Simulation summary

* Sr5Ba3S8 in Amm2: DFT-HSE06 mixing energy relative to BaS and SrS in the P63/mmc structure 21.14 meV/atom